DFT results

HSE06 on r²SCAN geometries predicts that a Zn atom (neighbours O at 1.90, 1.91, 1.99 and 2.03 Å; nearest metal Zn at 2.86 Å; 4.37 Å from the defect) at an O vacancy holding two H (charge +1; as two H on metals; the missing O was bonded to 3 In and 1 Zn; nearest metals Zn at 1.7 Å, In at 2.3 Å, In at 2.3 Å, In at 2.5 Å and Zn at 3.0 Å) in amorphous InGaZnO4 (remark: a learned potential made the glass; the structure isn't a minimum in HSE06; the isotropic part lacks core polarization; this form is never the stable one in HSE06) has an a_iso(⁶⁷Zn) of 5.2 MHz, a zinc-67 principal hyperfine parameter A of smallest magnitude of 4.4 MHz, an intermediate-magnitude principal component of the zinc-67 hyperfine interaction of 4.6 MHz and a largest-magnitude principal value of the ⁶⁷Zn hyperfine tensor of 6.6 MHz.

r²SCAN predicts that B on Si's site next to C on O's site in α-quartz SiO2 (P3221) (charge 0, C1 symmetry, local vibrational mode: the 3rd highest of 3, in a phonon gap) (remark: its lab check passed, but had no case like this; may lie within the host's longitudinal optical band) has a harmonic wavenumber of 892 cm-1, a mode wavenumber in the harmonic approximation (defect B as B-10 rather than B-11) of 898 cm-1 and a harmonic frequency with ¹³C substituted for ¹²C at the defect C atom of 891 cm-1.